First-principles data

BaPd (Pm-3m) by DFT (r2SCAN) → formation energy per atom -0.51 eV atom⁻¹
FeH$_{14}$Si$_{15}$ (P3) by DFT (r2SCAN) → net magnetization 0.00 μ_B/atom
B$_{16}$CuTa$_{15}$ (Pmm2), spin-paired calculation by DFT (r2SCAN) → mean atomic volume 11.1 Å^3/atom
B$_2$CrO$_6$ (I-42m) by r2SCAN+rVV10 → shear elastic modulus 32 GPa, modulus of elasticity 68 GPa